Hf6FeGe2 (P31m), neutral Fe-on-Ge antisite, 27-atom cell by TM → D(E) averaged from about 0.4 eV below to about 0.4 eV above E_F 0.985 states/eV per atom
Hf4PdGa (P4/mcc), point defect Cd_Pd, substitution level 1/4 by DFT-r2SCAN → D(E) averaged from about 0.4 eV below to about 0.4 eV above E_F 0.972 states/eV per atom
H2MnOCl2 (Pnma), point defect P_O, 25% P doping by DFT-HSE06 (remark: doubtful: the moment doesn't fit the electron count, so bands are partly filled on this k-mesh) → theoretical largest energy gap near the Fermi level 1.061 eV, theoretical energy gap between occupied and unoccupied states 0.000 eV, net magnetic moment of the simulation cell (spin only) 19.67 Bohr magnetons, largest atomic spin magnetic moment 4.584 Bohr magnetons
Cs3AgO (P6_3/mmc) by DFT-HSE06 → E_form -0.58 eV atom⁻¹
Ba2Au4AlGe3 (P-4m2), point defect Sr_Ba, 12.5% Sr doping by DFT-r2SCAN → D(E) averaged from about 0.4 eV below to about 0.4 eV above E_F 0.416 states/eV per atom
TiRuIrSn (I-4m2), neutral Ru-on-Sn antisite, 32-atom cell, from the pure elements by r2SCAN+SOC → defect formation energy 1.19 eV
YZr2N3 (I4/mmm), (001) surface, 13.9 Å film by DFT-PBEsol → D(E) averaged from about 0.2 eV below to about 0.2 eV above E_F 0.261 states/eV per atom
Fe2Ir3Zn (P4/mmm), (110) surface, 7.6 Å film by DFT-HSE06 → D(E) averaged from about 0.2 eV below to about 0.2 eV above E_F 0.404 states/eV per atom, spin polarisation of the electronic states near the Fermi level -39.85 %, largest atomic spin magnetic moment 3.563 Bohr magnetons
CdHgSSe (Cm) by DFT-HSE06 → theoretical largest energy gap near the Fermi level 0.834 eV, theoretical energy gap between occupied and unoccupied states 0.834 eV
Ba2In (Pnma) by vdW-DF-cx → D(E) averaged from about 0.4 eV below to about 0.4 eV above E_F 1.108 states/eV per atom
Ag2SeO4(001) surface (Fddd), film thickness 12.5 Å by r2SCAN+D3(BJ) → theoretical minimum direct band gap 1.108 eV
TaMn2B4 (Immm) by DFT-PBEsol → volume 8.6 Å³ per atom
HgZn4S3Te2 (R3m) by SevenNet-l3i5 (machine-learned potential) → volume 25.4 Å³ per atom
Ta2NbCo9(0001) surface (R-3m), film thickness 12.3 Å by DFT-HSE06 (remark: doubtful: it includes the strain energy of another functional's geometry) → surface energy per unit area 0.41 J/m2
YRhZn2Cd2 (Imm2) by SOGGA (remark: doubtful: the cell is unstable against strain in DFT) → G_VRH 46.47 GPa, Hill Young's modulus E_H 122.3 GPa, Hill-averaged Poisson ratio 0.316, longitudinal wave velocity of the polycrystalline aggregate 4.442 km s⁻¹, transverse acoustic velocity v_T in polycrystalline form 2.302 km s⁻¹, Θ_D (elastic) 296.8 K
NiRu7 (P-6m2) by MACE-MPA-0 (machine-learned potential) → compression modulus 323 GPa